{"formula": "Hf₂Ga", "sg": "I4/mcm, No. 140", "measured": "band gap 0 eV (C16 (Al2Cu type), a metal, no gap)", "xc": "vdW-DF-C09", "computed band gap [eV]": 0.0}
{"formula": "W2SeS2Te", "sg": "Cm", "case": "+0.5% uniaxial strain along [001]", "xc": "HSE06 hybrid DFT", "computed band gap [eV]": 0.9}
{"formula": "Hf₃InN", "sg": "Pm-3m, No. 221", "case": "on the lattice of Ti3InN", "xc": "HSE06 hybrid DFT", "remark": "without LO-TO splitting", "highest phonon wavenumber at q = 0 (without LO–TO splitting) [1/cm]": 676}
{"formula": "B₂Ga₂Al₃As₇", "sg": "R3m, No. 160", "xc": "HSE06 hybrid DFT", "computed lowest direct bandgap [eV]": 0.954}